half-Heusler NiMnSb, uniaxial strain ∥ [001]: +1.2% by DFT (PBEsol) => density 7.917 g/cm3, mean nearest-neighbour distance 2.522 angstrom, d$_{min}$(Mn–first shell) 2.522 angstrom, longest center-to-vertex distance in the Mn coordination polyhedron 2.522 angstrom, mean ε$_{trans}$ -0.398 %; vs observed: unstrained NiMnSb (C1_b half-Heusler, F-43m): density 7530 kg/m³